Relaxed structures from a DFT study of an In vacancy near the interface of pseudomorphic In0.5Ga0.5As on InP(001)

They can include metastable forms and reference structures, such as a clean host or a free molecule. Learned potentials proposed many of the starting structures, and made any amorphous part.

A periodic cell (As56Ga24In71P40, charge -1), relaxed in r2SCAN:
191
Lattice="11.8138 0 0 0 11.8138 0 0 0 35.5036" pbc="T T T"
As 4.376 1.524 0.733
As 10.285 1.54 0.746
As 1.535 4.303 0.739
As 7.444 4.291 0.722
As 10.29 7.44 0.717
As 4.395 7.451 0.747
As 1.544 10.209 0.735
As 7.44 10.204 0.729
Ga 2.961 2.922 2.205
Ga 8.867 2.932 2.211
In 0.005 5.882 2.17
In 5.926 5.872 2.17
Ga 2.965 8.834 2.212
Ga 8.87 8.827 2.196
In 0.013 11.784 2.171
In 5.917 11.78 2.172
As 1.607 1.436 3.669
As 7.512 1.438 3.665
As 4.311 4.426 3.663
As 10.215 4.431 3.669
As 1.606 7.344 3.666
As 7.52 7.341 3.666
As 4.311 10.334 3.672
As 10.215 10.331 3.66
In 0.007 2.939 5.117
In 5.914 2.938 5.118
Ga 2.961 5.891 5.144
In 0.007 8.846 5.116
In 5.918 8.841 5.116
Ga 2.962 11.799 5.149
Ga 8.868 11.798 5.142
Ga 8.869 5.893 5.15
As 4.322 1.471 6.61
As 10.227 1.47 6.607
As 1.591 4.421 6.608
As 7.497 4.421 6.609
As 4.322 7.376 6.608
As 10.229 7.379 6.611
As 1.59 10.327 6.609
As 7.499 10.327 6.607
In 0.006 -0.001 8.085
Ga 2.958 2.953 8.07
Ga 8.865 2.952 8.071
In 0.006 5.905 8.086
In 5.912 5.905 8.087
Ga 2.959 8.858 8.07
Ga 8.866 8.86 8.07
In 5.914 11.811 8.085
As 1.597 1.49 9.552
As 7.503 1.49 9.553
As 4.311 4.428 9.552
As 10.218 4.43 9.553
As 1.596 7.397 9.552
As 7.504 7.398 9.551
As 4.313 10.336 9.552
As 10.219 10.337 9.551
Ga 2.958 0.013 11.014
Ga 8.864 0.012 11.014
In 0.005 2.967 11.032
In 5.91 2.965 11.033
Ga 2.955 5.918 11.013
Ga 8.862 5.921 11.015
In 0.003 8.873 11.033
In 5.913 8.873 11.033
As 4.316 1.481 12.498
As 10.225 1.481 12.493
As 1.587 4.466 12.497
As 7.491 4.468 12.495
As 4.315 7.387 12.491
As 10.222 7.391 12.498
As 1.587 10.374 12.494
As 7.497 10.372 12.496
Ga 2.954 2.98 13.943
Ga 8.861 2.98 13.933
Ga 2.956 8.886 13.934
Ga 8.862 8.889 13.947
In 0.003 0.028 13.999
In 5.911 0.025 14
In 0 5.935 14
In 5.902 5.934 14
As 1.597 1.543 15.442
As 7.507 1.546 15.433
As 4.299 4.431 15.444
As 10.205 4.431 15.432
As 1.6 7.45 15.434
As 7.493 7.452 15.438
As 4.305 10.333 15.433
As 10.215 10.345 15.445
Ga 2.96 0.034 16.87
Ga 8.864 0.052 16.879
In 5.911 2.992 16.95
In 11.81 2.999 16.949
Ga 2.945 5.948 16.882
Ga 8.845 5.94 16.866
In 0.013 8.905 16.951
In 5.9 8.902 16.962
As 10.252 7.333 18.338
As 4.364 1.417 18.364
As 10.257 1.449 18.383
As 1.527 4.581 18.376
As 7.445 4.569 18.378
As 4.351 7.326 18.382
As 1.566 10.477 18.376
As 7.443 10.5 18.365
In 2.958 3.002 19.928
In 8.858 8.915 19.915
In 0.018 0.069 19.957
In 5.921 0.076 19.997
In 8.852 3.021 19.99
In 5.891 5.941 19.992
In 11.771 5.966 19.97
In 2.968 8.91 19.981
P 1.47 1.562 21.43
P 4.425 4.442 21.448
P 1.406 7.466 21.424
P 7.381 7.457 21.408
P 10.346 10.39 21.39
P 7.361 1.57 21.494
P 10.309 4.525 21.491
P 4.498 10.364 21.461
In 2.987 0.068 22.881
In 8.905 0.065 22.899
In 11.809 3.032 22.931
In 2.9 5.953 22.869
In 11.8 8.974 22.932
In 5.918 3.073 23.034
In 8.785 6.006 22.989
In 5.951 8.866 22.982
P 4.366 7.414 24.305
P 4.474 1.466 24.405
P 10.304 1.584 24.386
P 1.43 4.516 24.405
P 1.501 10.42 24.357
P 7.297 4.636 24.528
P 10.215 7.641 24.484
P 7.617 10.264 24.467
In 11.777 0.04 25.792
In 2.993 8.923 25.824
P 8.845 8.885 25.811
In 2.928 2.955 25.857
In 8.817 3.079 25.879
In 11.725 5.98 25.921
In 5.932 11.739 25.913
In 5.883 6.301 26.099
P 10.215 10.208 27.051
P 1.441 1.448 27.312
P 7.392 1.486 27.294
P 4.431 4.429 27.262
P 1.517 7.393 27.283
P 10.19 4.595 27.408
P 4.603 10.147 27.369
In 6.333 8.122 28.425
In 11.731 2.979 28.744
In 11.762 8.796 28.703
In 3.032 11.723 28.702
In 8.775 11.685 28.717
In 5.886 2.962 28.763
In 2.956 5.84 28.78
In 8.61 6.242 28.852
P 7.319 10.107 30.076
P 1.467 10.291 30.149
P 4.439 1.425 30.212
P 10.307 1.381 30.156
P 1.466 4.359 30.238
P 7.406 4.382 30.242
P 4.497 7.324 30.16
P 10.402 7.376 30.306
In 2.994 8.804 31.616
In 5.95 11.688 31.576
In 0.012 11.77 31.642
In 2.962 2.885 31.708
In 8.852 2.867 31.683
In 5.888 5.83 31.684
In 0.045 5.863 31.717
In 8.868 8.868 31.692
P 7.374 1.355 33.146
P 4.441 10.309 33.13
P 1.467 1.402 33.172
P 4.429 4.385 33.198
P 10.339 4.388 33.158
P 1.536 7.334 33.174
P 7.387 7.322 33.152
P 10.361 10.338 33.18
In 0.002 2.914 34.623
In 5.923 2.877 34.606
In 0.026 8.821 34.604
In 5.913 8.816 34.596
In 2.979 5.87 34.695
In 8.86 5.865 34.653
In 2.97 11.76 34.653
In 8.873 11.778 34.681

A periodic cell (As56Ga24In71P40, charge -2, net moment 1 μB), relaxed in r2SCAN:
191
Lattice="11.8138 0 0 0 11.8138 0 0 0 35.5036" pbc="T T T"
As 4.367 1.577 0.748
As 10.273 1.578 0.746
As 1.526 4.343 0.747
As 7.435 4.343 0.747
As 4.367 7.485 0.746
As 10.273 7.485 0.745
As 1.526 10.248 0.747
As 7.433 10.25 0.743
In 5.902 0.005 2.177
In 11.808 0.007 2.176
Ga 2.947 2.959 2.216
Ga 8.854 2.959 2.216
In 5.9 5.913 2.176
In 11.806 5.914 2.176
Ga 2.947 8.866 2.216
Ga 8.853 8.867 2.213
As 1.597 1.462 3.673
As 7.505 1.462 3.673
As 4.301 4.454 3.673
As 10.208 4.454 3.673
As 1.597 7.369 3.673
As 7.504 7.369 3.672
As 4.301 10.36 3.673
As 10.207 10.361 3.672
In 5.903 2.957 5.121
In 11.81 2.958 5.121
In 5.903 8.864 5.121
In 11.809 8.865 5.121
Ga 2.95 0.003 5.15
Ga 8.857 0.004 5.15
Ga 2.95 5.91 5.15
Ga 8.856 5.911 5.15
As 4.317 1.48 6.61
As 10.224 1.48 6.61
As 1.587 4.43 6.61
As 7.493 4.43 6.61
As 4.317 7.387 6.61
As 10.224 7.387 6.61
As 1.586 10.337 6.61
As 7.494 10.337 6.61
In -0.001 0.002 8.087
In 5.906 0.001 8.088
Ga 2.952 2.954 8.071
Ga 8.859 2.954 8.071
In 5.906 5.908 8.087
In 11.813 5.908 8.087
Ga 2.952 8.861 8.071
Ga 8.859 8.861 8.071
As 1.597 1.484 9.548
As 7.504 1.484 9.548
As 4.312 4.421 9.548
As 10.219 4.421 9.548
As 1.597 7.391 9.548
As 7.504 7.391 9.548
As 4.312 10.328 9.548
As 10.219 10.328 9.548
In 0.001 2.952 11.031
In 5.908 2.953 11.031
Ga 2.955 5.905 11.011
Ga 8.862 5.905 11.01
In 0.001 8.859 11.031
In 5.908 8.859 11.031
Ga 2.955 11.812 11.01
Ga 8.862 11.812 11.011
As 4.322 1.455 12.485
As 10.229 1.456 12.486
As 1.592 4.444 12.486
As 7.499 4.445 12.485
As 4.322 7.363 12.486
As 10.229 7.362 12.486
As 1.591 10.351 12.486
As 7.5 10.351 12.486
Ga 2.958 2.949 13.93
Ga 8.864 2.95 13.931
Ga 2.956 8.856 13.931
Ga 8.865 8.856 13.931
In 0.004 5.903 13.998
In 5.912 5.904 13.998
In 0.003 11.809 13.998
In 5.911 11.81 13.997
As 1.608 1.506 15.423
As 7.515 1.507 15.422
As 4.312 4.388 15.421
As 10.218 4.39 15.423
As 1.606 7.414 15.424
As 7.515 7.414 15.424
As 4.311 10.295 15.422
As 10.218 10.294 15.424
In 0.005 2.946 16.944
In 5.914 2.948 16.943
Ga 2.961 5.901 16.863
Ga 8.87 5.903 16.868
In 0.004 8.851 16.949
In 5.912 8.854 16.945
Ga 2.959 11.806 16.863
Ga 8.866 11.807 16.864
As 4.371 1.366 18.349
As 10.279 1.363 18.349
As 1.55 4.527 18.346
As 7.458 4.524 18.349
As 4.372 7.27 18.349
As 7.455 10.436 18.349
As 10.275 7.276 18.358
As 1.554 10.432 18.351
In 2.959 2.947 19.924
In 8.872 2.945 19.929
In 2.962 8.849 19.931
In 8.861 8.86 19.939
In 0.011 5.898 19.983
In 5.922 5.903 19.981
In 0.005 11.799 19.98
In 5.913 11.808 19.983
P 1.481 1.49 21.411
P 7.386 1.491 21.421
P 4.446 4.396 21.41
P 10.35 4.398 21.41
P 1.475 7.406 21.415
P 7.396 7.385 21.417
P 4.45 10.302 21.422
P 10.366 10.294 21.417
In 0.004 2.945 22.928
In 5.928 2.962 22.941
In 2.961 5.905 22.887
In 8.949 5.957 22.945
In 5.934 8.833 22.946
In 2.945 11.789 22.901
In 8.886 11.792 22.902
In 11.758 8.774 22.987
P 4.435 1.457 24.365
P 10.347 1.462 24.375
P 1.467 4.455 24.365
P 7.39 4.471 24.359
P 4.433 7.36 24.376
P 1.446 10.343 24.36
P 7.389 10.349 24.363
P 10.165 7.534 24.478
In 2.945 2.962 25.841
In 8.853 2.968 25.823
In 11.721 5.998 25.764
In 2.939 8.867 25.822
In 5.996 5.994 25.927
In 11.726 11.726 25.926
In 5.927 11.794 25.879
P 7.549 7.595 27.105
P 10.124 10.173 27.105
P 1.454 1.473 27.285
P 7.396 1.484 27.321
P 4.434 4.452 27.285
P 10.322 4.465 27.288
P 1.438 7.4 27.287
P 4.426 10.322 27.321
In 11.792 2.971 28.744
In 2.934 5.929 28.744
In 8.773 6.016 28.657
In 5.985 8.778 28.686
In 11.702 8.947 28.655
In 8.941 11.737 28.687
In 2.935 0.002 28.762
In 5.903 2.972 28.762
P 4.416 1.492 30.24
P 10.314 1.489 30.224
P 1.47 4.435 30.233
P 7.394 4.46 30.216
P 4.42 7.409 30.223
P 10.316 7.407 30.203
P 1.443 10.323 30.214
P 7.381 10.337 30.21
In 11.804 0.013 31.663
In 2.942 2.965 31.716
In 8.849 2.971 31.694
In 5.893 5.917 31.663
In 11.787 5.933 31.653
In 2.935 8.871 31.693
In 8.85 8.871 31.688
In 5.912 11.808 31.66
P 1.46 1.461 33.19
P 7.369 1.465 33.18
P 4.429 4.464 33.19
P 10.334 4.466 33.181
P 1.458 7.369 33.181
P 7.368 7.371 33.181
P 4.424 10.368 33.179
P 10.333 10.369 33.181
In 5.9 2.959 34.626
In 11.802 2.966 34.624
In 5.896 8.868 34.62
In 11.803 8.871 34.622
In 2.947 0.006 34.678
In 8.853 0.01 34.672
In 2.941 5.918 34.676
In 8.849 5.917 34.674

A periodic cell (As56Ga24In71P40, charge -1, net moment 2 μB), relaxed in r2SCAN:
191
Lattice="11.8138 0 0 0 11.8138 0 0 0 35.5036" pbc="T T T"
As 4.373 1.57 0.742
As 10.278 1.572 0.744
As 1.531 4.338 0.743
As 7.44 4.335 0.744
As 4.372 7.479 0.744
As 10.281 7.476 0.74
As 1.533 10.242 0.744
As 7.437 10.245 0.74
In -0.001 0.001 2.176
In 5.907 0 2.178
Ga 2.952 2.954 2.213
Ga 8.859 2.954 2.216
In 5.905 5.907 2.176
In 11.812 5.908 2.178
Ga 2.952 8.861 2.216
Ga 8.859 8.86 2.211
As 1.601 1.459 3.67
As 7.507 1.458 3.671
As 4.304 4.449 3.67
As 10.211 4.449 3.671
As 1.6 7.365 3.671
As 7.508 7.366 3.668
As 4.304 10.356 3.671
As 10.21 10.355 3.668
Ga 2.953 0.001 5.149
Ga 8.86 0 5.148
In -0.001 2.954 5.12
In 5.906 2.954 5.12
Ga 2.953 5.907 5.149
Ga 8.859 5.908 5.148
In 5.907 8.86 5.12
In 11.812 8.861 5.12
As 4.318 1.479 6.608
As 10.225 1.478 6.607
As 1.587 4.429 6.608
As 7.494 4.429 6.607
As 4.318 7.386 6.607
As 10.225 7.386 6.607
As 1.587 10.336 6.607
As 7.495 10.336 6.607
In 0 0.001 8.084
In 5.907 0 8.084
Ga 2.953 2.954 8.068
Ga 8.86 2.954 8.068
In -0.001 5.908 8.084
In 5.906 5.908 8.084
Ga 2.953 8.861 8.068
Ga 8.86 8.861 8.068
As 1.596 1.485 9.546
As 7.503 1.485 9.546
As 4.31 4.423 9.546
As 10.217 4.423 9.546
As 1.596 7.392 9.546
As 7.503 7.392 9.546
As 4.311 10.33 9.546
As 10.217 10.33 9.546
Ga 2.953 0.001 11.007
Ga 8.86 0 11.007
In 0 2.954 11.026
In 5.906 2.954 11.026
Ga 2.953 5.907 11.007
Ga 8.86 5.908 11.007
In -0.001 8.861 11.026
In 5.907 8.861 11.026
As 4.318 1.461 12.485
As 10.226 1.46 12.484
As 1.589 4.447 12.485
As 7.495 4.448 12.484
As 4.318 7.367 12.484
As 10.224 7.368 12.485
As 1.588 10.355 12.485
As 7.497 10.354 12.486
Ga 2.953 2.954 13.927
Ga 8.86 2.954 13.925
Ga 2.953 8.861 13.925
Ga 8.861 8.861 13.929
In 0 0 13.991
In 5.907 0 13.989
In 0 5.908 13.989
In 5.907 5.908 13.991
As 1.602 1.511 15.424
As 7.509 1.511 15.42
As 4.305 4.397 15.424
As 10.211 4.397 15.42
As 1.601 7.419 15.421
As 7.507 7.418 15.425
As 4.306 10.303 15.421
As 10.214 10.305 15.426
Ga 8.859 0.002 16.86
In 5.909 2.953 16.935
In 11.812 2.955 16.934
Ga 2.952 5.91 16.858
Ga 8.862 5.906 16.86
In 0.002 8.86 16.939
In 5.905 8.862 16.938
Ga 2.955 11.812 16.858
As 4.368 1.372 18.349
As 1.539 4.536 18.349
As 10.27 7.283 18.349
As 7.451 10.439 18.349
As 10.27 1.379 18.351
As 7.451 4.529 18.351
As 4.359 7.283 18.352
As 1.549 10.439 18.353
In 2.954 2.954 19.911
In 8.86 2.954 19.929
In 2.954 8.861 19.932
In 8.861 8.861 19.924
In 0 0.001 19.966
In 5.907 5.907 19.967
In 11.81 5.911 19.973
In 5.911 11.811 19.973
P 1.473 1.503 21.407
P 7.38 1.491 21.423
P 4.434 4.405 21.407
P 10.34 4.418 21.424
P 1.457 7.412 21.424
P 7.374 7.405 21.41
P 4.451 10.309 21.425
P 10.346 10.318 21.41
In 5.91 2.958 22.924
In 11.81 2.95 22.923
In 2.957 5.913 22.883
In 8.845 5.922 22.912
In 2.95 11.809 22.883
In 8.873 11.8 22.913
In 5.927 8.846 22.958
In 11.796 8.876 22.955
P 4.432 1.462 24.36
P 10.352 1.463 24.372
P 1.475 4.446 24.359
P 7.368 4.445 24.373
P 4.433 7.355 24.373
P 10.319 7.387 24.383
P 7.407 10.334 24.387
P 1.475 10.366 24.372
In 2.953 2.954 25.845
In 8.86 2.954 25.823
In 2.953 8.861 25.823
In 11.796 5.923 25.862
In 5.97 5.97 25.925
In 5.925 11.796 25.86
In 11.751 11.753 25.921
P 7.554 7.551 27.079
P 10.169 10.172 27.079
P 1.471 1.472 27.295
P 7.395 1.475 27.31
P 4.435 4.435 27.296
P 10.323 4.433 27.311
P 1.471 7.399 27.31
P 4.436 10.322 27.309
In 8.789 6.001 28.668
In 6.004 8.789 28.664
In 11.715 8.928 28.665
In 8.928 11.719 28.667
In 11.806 2.949 28.769
In 5.913 2.958 28.769
In 2.957 5.915 28.77
In 2.949 11.805 28.769
P 4.425 1.482 30.24
P 10.316 1.456 30.21
P 1.479 4.425 30.24
P 7.402 4.45 30.211
P 4.453 7.406 30.209
P 10.322 7.399 30.201
P 1.451 10.315 30.208
P 7.396 10.321 30.201
In 2.952 2.953 31.727
In 8.859 2.953 31.689
In 5.907 5.909 31.671
In 11.796 5.924 31.661
In 2.952 8.86 31.687
In 8.859 8.861 31.697
In 5.923 11.797 31.661
In 11.81 11.811 31.671
P 1.466 1.45 33.186
P 7.378 1.454 33.172
P 4.439 4.457 33.187
P 10.339 4.452 33.172
P 1.471 7.363 33.172
P 7.378 7.363 33.182
P 4.433 10.358 33.172
P 10.34 10.358 33.182
In 5.909 2.95 34.627
In 11.809 2.957 34.627
In 0.001 8.861 34.624
In 5.903 8.86 34.624
In 8.86 0.002 34.676
In 2.949 5.911 34.679
In 8.858 5.905 34.676
In 2.955 11.81 34.678

A periodic cell (As56Ga24In71P40, net moment 3 μB), relaxed in r2SCAN:
191
Lattice="11.8138 0 0 0 11.8138 0 0 0 35.5036" pbc="T T T"
As 4.371 1.568 0.749
As 1.53 4.335 0.749
As 10.281 7.472 0.748
As 7.434 10.245 0.749
As 10.277 1.568 0.754
As 7.438 4.336 0.754
As 4.372 7.477 0.754
As 1.53 10.241 0.754
In 5.903 -0.001 2.192
Ga 2.95 2.951 2.225
Ga 8.858 2.952 2.229
In 5.905 5.906 2.193
In 11.812 5.904 2.192
Ga 2.951 8.859 2.229
Ga 8.857 8.858 2.221
In 11.81 11.812 2.193
As 1.6 1.458 3.676
As 7.506 1.458 3.677
As 4.302 4.445 3.675
As 10.21 4.446 3.677
As 1.6 7.364 3.677
As 7.508 7.366 3.675
As 4.302 10.353 3.677
As 10.208 10.351 3.674
In 5.904 2.952 5.13
In 11.812 2.952 5.13
In 5.905 8.859 5.129
In 11.81 8.858 5.129
Ga 2.951 5.904 5.156
Ga 8.859 5.906 5.156
Ga 2.951 11.813 5.156
Ga 8.857 11.811 5.155
As 4.316 1.476 6.611
As 10.223 1.475 6.61
As 1.586 4.428 6.611
As 7.493 4.429 6.61
As 4.316 7.383 6.61
As 10.223 7.383 6.611
As 1.585 10.335 6.61
As 7.493 10.335 6.611
Ga 2.951 2.952 8.071
Ga 8.858 2.952 8.071
In 5.905 5.906 8.089
In 11.812 5.905 8.089
Ga 2.951 8.859 8.071
Ga 8.858 8.859 8.071
In 5.904 11.813 8.089
In 11.811 11.812 8.089
As 1.594 1.483 9.546
As 7.501 1.483 9.547
As 4.308 4.421 9.546
As 10.215 4.421 9.547
As 1.594 7.39 9.547
As 7.501 7.391 9.547
As 4.309 10.328 9.547
As 10.215 10.327 9.547
In 5.904 2.952 11.025
In 11.812 2.952 11.025
Ga 2.951 5.905 11.006
Ga 8.858 5.906 11.007
In 5.905 8.86 11.026
In 11.811 8.859 11.026
Ga 2.951 11.813 11.006
Ga 8.858 11.812 11.007
As 4.316 1.459 12.483
As 10.223 1.459 12.482
As 1.587 4.445 12.483
As 7.493 4.445 12.482
As 4.316 7.366 12.482
As 10.222 7.367 12.485
As 1.586 10.352 12.482
As 7.494 10.351 12.485
Ga 2.951 2.952 13.923
Ga 8.858 2.952 13.919
Ga 2.951 8.859 13.92
Ga 8.858 8.859 13.928
In 5.905 5.907 13.985
In 11.812 5.905 13.985
In 5.904 11.813 13.985
In 11.811 11.811 13.985
As 1.599 1.508 15.418
As 7.507 1.51 15.416
As 4.303 4.397 15.418
As 10.209 4.395 15.415
As 1.601 7.417 15.416
As 7.505 7.414 15.422
As 4.302 10.301 15.416
As 10.212 10.305 15.423
Ga 8.856 0.002 16.854
In 5.908 2.954 16.925
In 11.808 2.95 16.924
Ga 2.952 5.909 16.851
Ga 8.86 5.903 16.854
In 0.003 8.859 16.93
In 5.901 8.859 16.929
Ga 2.951 11.809 16.851
As 4.364 1.374 18.337
As 10.268 1.379 18.348
As 1.538 4.531 18.337
As 7.449 4.527 18.347
As 4.358 7.282 18.349
As 10.269 7.282 18.339
As 1.546 10.437 18.349
As 7.448 10.436 18.34
In 2.951 2.952 19.899
In 8.858 2.953 19.926
In 2.952 8.859 19.927
In 8.86 8.86 19.912
In 5.911 5.912 19.96
In 11.81 5.906 19.955
In 5.906 11.811 19.955
In 11.806 11.806 19.96
P 1.469 1.5 21.395
P 7.379 1.481 21.413
P 4.434 4.405 21.395
P 10.338 4.425 21.415
P 1.448 7.41 21.414
P 7.378 7.409 21.407
P 4.456 10.309 21.416
P 10.341 10.311 21.407
In 5.908 2.949 22.897
In 11.808 2.953 22.899
In 2.949 5.911 22.855
In 8.893 5.97 22.911
In 2.952 11.807 22.858
In 8.825 11.752 22.911
In 11.748 8.825 22.954
In 5.972 8.894 22.953
P 4.431 1.457 24.344
P 10.323 1.464 24.335
P 1.471 4.447 24.344
P 7.397 4.439 24.331
P 4.426 7.385 24.33
P 1.474 10.335 24.334
P 10.226 7.477 24.465
P 7.494 10.246 24.464
In 2.947 2.948 25.819
In 8.858 2.951 25.815
In 5.913 5.913 25.791
In 11.767 5.953 25.792
In 2.95 8.859 25.814
In 5.953 11.769 25.793
In 11.783 11.784 25.808
P 10.297 10.3 27.248
P 1.461 1.462 27.28
P 7.37 1.478 27.284
P 4.433 4.434 27.283
P 10.351 4.425 27.28
P 1.474 7.373 27.283
P 7.367 7.365 27.302
P 4.427 10.349 27.28
In 8.888 5.912 28.747
In 11.785 8.849 28.723
In 5.914 8.887 28.744
In 8.847 11.788 28.726
In 2.946 -0.001 28.758
In 0 2.946 28.758
In 5.903 2.954 28.758
In 2.952 5.905 28.759
P 4.418 1.486 30.237
P 10.325 1.466 30.219
P 1.483 4.417 30.237
P 7.388 4.432 30.225
P 4.434 7.392 30.224
P 10.336 7.391 30.243
P 1.462 10.324 30.218
P 7.387 10.334 30.242
In 5.902 0.002 31.693
In 8.858 2.947 31.716
In 2.95 2.951 31.738
In 0.001 5.903 31.693
In 5.908 5.909 31.69
In 2.946 8.859 31.714
In 8.857 8.858 31.731
In 11.807 11.807 31.686
P 1.464 1.448 33.19
P 7.375 1.457 33.189
P 10.34 4.444 33.185
P 4.437 4.455 33.191
P 1.474 7.359 33.188
P 7.375 7.359 33.194
P 4.426 10.358 33.185
P 10.34 10.358 33.193
In 11.809 2.949 34.645
In 5.906 2.954 34.646
In 0 8.859 34.643
In 5.9 8.86 34.642
In 8.858 0 34.696
In 2.954 5.907 34.699
In 8.858 5.901 34.695
In 2.948 11.809 34.697

A periodic cell (As56Ga24In71P40, charge -3), relaxed in r2SCAN:
191
Lattice="11.8138 0 0 0 11.8138 0 0 0 35.5036" pbc="T T T"
As 4.378 1.567 0.743
As 10.284 1.566 0.742
As 1.538 4.332 0.743
As 7.446 4.332 0.741
As 4.379 7.475 0.741
As 10.284 7.475 0.74
As 1.537 10.237 0.742
As 7.446 10.238 0.74
Ga 2.957 2.948 2.211
Ga 8.863 2.948 2.209
In 0.002 5.902 2.169
In 5.91 5.901 2.169
Ga 2.957 8.855 2.209
Ga 8.864 8.855 2.209
In 0.003 11.808 2.17
In 5.911 11.806 2.169
As 1.604 1.451 3.671
As 7.511 1.451 3.671
As 4.308 4.444 3.672
As 10.215 4.443 3.671
As 1.604 7.358 3.67
As 7.511 7.358 3.671
As 4.308 10.35 3.671
As 10.215 10.35 3.672
In 0.001 2.945 5.12
In 5.908 2.945 5.12
Ga 2.954 5.9 5.148
Ga 8.861 5.9 5.148
In 0.001 8.852 5.12
In 5.908 8.852 5.119
Ga 2.955 11.807 5.148
Ga 8.861 11.807 5.148
As 4.319 1.471 6.61
As 10.226 1.471 6.611
As 1.588 4.422 6.61
As 7.495 4.421 6.61
As 4.319 7.378 6.61
As 10.226 7.378 6.61
As 1.588 10.328 6.61
As 7.495 10.328 6.61
Ga 2.952 2.945 8.073
Ga 8.859 2.945 8.073
In 5.905 5.898 8.09
In 11.812 5.898 8.09
Ga 2.952 8.852 8.073
Ga 8.859 8.852 8.073
In 5.905 11.805 8.09
In 11.812 11.804 8.09
As 1.593 1.477 9.55
As 7.5 1.477 9.549
As 1.593 7.384 9.549
As 7.5 7.384 9.55
As 4.309 4.413 9.55
As 10.216 4.413 9.55
As 4.309 10.32 9.55
As 10.215 10.32 9.551
In 5.903 2.944 11.039
In 11.81 2.943 11.039
Ga 2.95 5.898 11.016
Ga 8.857 5.898 11.016
In 11.81 8.85 11.039
In 5.903 8.851 11.039
Ga 2.949 11.804 11.016
Ga 8.856 11.805 11.016
As 4.314 1.448 12.489
As 10.22 1.448 12.49
As 1.584 4.441 12.489
As 7.492 4.44 12.489
As 4.314 7.356 12.49
As 10.222 7.355 12.491
As 1.584 10.347 12.489
As 7.491 10.348 12.49
Ga 2.949 2.944 13.939
Ga 8.856 2.944 13.941
Ga 2.949 8.851 13.941
Ga 8.855 8.851 13.94
In 5.905 5.899 14.009
In 11.81 5.897 14.011
In 5.901 11.805 14.01
In 11.807 11.802 14.009
As 1.594 1.505 15.426
As 7.503 1.506 15.429
As 4.302 4.385 15.425
As 10.207 4.384 15.429
As 1.597 7.413 15.43
As 7.504 7.414 15.429
As 4.3 10.291 15.429
As 10.206 10.289 15.429
Ga 2.953 5.9 16.875
Ga 8.859 5.902 16.879
Ga 2.943 11.805 16.875
Ga 8.851 11.802 16.878
In 11.805 2.94 16.961
In 5.904 2.95 16.961
In 11.806 8.85 16.964
In 5.903 8.854 16.964
As 1.539 4.527 18.35
As 4.358 1.364 18.35
As 10.263 1.359 18.357
As 7.448 4.532 18.357
As 4.362 7.271 18.359
As 10.264 7.273 18.364
As 1.535 10.434 18.358
As 7.447 10.432 18.363
In 2.95 2.948 19.936
In 8.857 2.947 19.945
In 2.949 8.854 19.947
In 0.003 5.897 19.999
In 5.926 5.923 20.006
In 8.857 8.854 19.967
In 5.898 11.811 19.999
In 11.789 11.786 20.006
P 1.464 1.49 21.407
P 7.378 1.493 21.418
P 4.439 4.407 21.407
P 10.337 4.401 21.417
P 1.461 7.411 21.423
P 7.381 7.408 21.448
P 4.439 10.299 21.422
P 10.334 10.302 21.448
In 11.802 2.938 22.936
In 5.918 2.963 22.936
In 2.966 5.92 22.896
In 2.941 11.795 22.896
In 8.952 5.977 22.965
In 11.734 8.77 23.008
In 5.987 8.947 23.007
In 8.769 11.737 22.967
P 10.327 1.439 24.358
P 4.427 1.462 24.355
P 1.482 4.438 24.356
P 7.396 4.461 24.357
P 4.456 7.38 24.357
P 1.453 10.334 24.358
P 10.178 7.518 24.525
P 7.544 10.194 24.526
In 11.748 5.974 25.742
In 5.98 11.744 25.741
In 2.956 2.952 25.829
In 8.864 2.952 25.822
In 2.957 8.859 25.821
In 6.005 5.999 25.907
In 11.722 11.718 25.909
P 7.574 7.568 27.116
P 10.154 10.146 27.116
P 1.463 1.458 27.277
P 7.387 1.453 27.285
P 4.452 4.444 27.276
P 10.343 4.449 27.286
P 1.458 7.382 27.285
P 4.458 10.335 27.284
In 5.926 2.95 28.73
In 11.807 2.954 28.732
In 2.957 5.919 28.73
In 8.79 5.99 28.652
In 5.997 8.782 28.651
In 11.737 8.937 28.652
In 8.944 11.728 28.652
In 2.963 11.8 28.731
P 4.433 1.482 30.227
P 10.325 1.469 30.213
P 1.488 4.422 30.227
P 7.409 4.434 30.213
P 4.445 7.403 30.212
P 10.338 7.391 30.199
P 1.477 10.315 30.213
P 7.396 10.326 30.199
In 0.009 -0.001 31.644
In 5.913 5.904 31.643
In 11.806 5.92 31.642
In 5.929 11.797 31.642
In 2.961 2.952 31.7
In 8.868 2.952 31.683
In 2.962 8.859 31.682
In 8.868 8.858 31.667
P 1.475 1.449 33.183
P 7.384 1.45 33.177
P 4.446 4.453 33.183
P 10.351 4.452 33.178
P 1.477 7.357 33.176
P 7.385 7.359 33.173
P 4.445 10.359 33.177
P 10.35 10.357 33.174
In 5.914 2.947 34.614
In 0.003 2.951 34.615
In 0.005 8.857 34.609
In 5.915 8.855 34.61
In 2.957 5.905 34.666
In 8.864 5.905 34.661
In 2.961 11.808 34.666
In 8.867 11.809 34.66
